DFT results

DFT (r2SCAN) predicts that PrOs2P2 (space group P3221) has a formation energy per atom of -0.87 eV/atom.
DFT (r2SCAN) gives Ho2Pd2In (space group P4/mbm) (remark: 4f moments left out) a net magnetization of 0.00 μB/atom.
DFT (r2SCAN) predicts that ordered Hf0.5Zr0.5N (space group R-3m) has a bulk modulus B of 270 GPa.
DD-r2SCANH with spin-orbit coupling predicts that BiScO4 (space group P2/c) has a calculated Eg of 3.09 eV.
DFT (r2SCAN) predicts that Mn2NbS6 (space group C2/m) has a bulk modulus B of 27 GPa.
DFT (r2SCAN) gives TlIn3S5 (space group C2/m) a volumetric mass density of 5.38 g/cm³, a decomposition energy ΔEd (compound minus competing phases) of -7 meV/atom and a cohesive energy of 3.42 eV/atom.
hybrid DFT (HSE06) predicts that MgIn2Te4 (space group I-4) has a calculated smallest direct gap of 2.03 eV.
hybrid DFT (HSE06) gives Te2SeO7 (space group Pmn21) a calculated smallest direct gap of 4.70 eV and a calculated band-gap energy (incl. SOC) of 4.48 eV.
G0W0 from r2SCAN predicts that DyAgTe2 (space group P-421m) (start: r²SCAN) (remark: 4f levels left out) has a minimum direct G0W0 band gap (r2SCAN starting point) of 1.71 eV and a difference between the direct and fundamental band gaps (G0W0 from r2SCAN) of 0.04 eV.
DFT (r2SCAN) gives AgSbP2Te6 (space group R-3) an optical dielectric constant calculated with r2SCAN of 16.71.
RPBE gives Ca3Pd6Ga2 (1 1 0) (space group Im-3m) an Ead of O using RPBE of -2.04 eV, a ΔE_OH* (RPBE) of -1.84 eV and a RPBE-calculated ΔE_ads(O) − ΔE_ads(OH) of -0.20 eV.
the RPA on formation and cohesion (on r2SCAN's orbitals) predicts that rock-salt LaSb (space group Fm-3m) has a RPA-calculated E_form of -1.40 eV/atom. Experimentally, it has a formation enthalpy of -70.8 kcal/mol (NaCl type).
r2SCAN+rVV10 predicts that the (001) surface of Ba2Mg15Al2 (space group C2/m) has an E_surf of 0.77 J m⁻².
DFT (r2SCAN) predicts that InGa2AlO6 (1 0 0) (space group P21/m) (against: SiC) has an ionization potential (semilocal DFT) of 6.84 eV and an electron affinity χ from a semilocal functional of 3.95 eV.
the study of a defect (r2SCAN, against HSE06's band edges) predicts that interstitial S (S_i) in Cd2Ge2AsP3 (space group C2) has a defect formation energy E_f (EF at midgap, most favorable chemical potentials) of 2.32 eV and a formation energy of the interstitial with the Fermi level at midgap, referenced to the pure element of 1.11 eV.
r2SCAN+rVV10 gives the (310) surface of Rb2Te3 (space group Pnma) an E_surf of 0.30 J m⁻².